Calculated properties

Q: What does HSE06 give for Ge5SSe3Te (R3m, no. 160) (P = 3 GPa)?
A: The volume is 22.0 Å³/atom.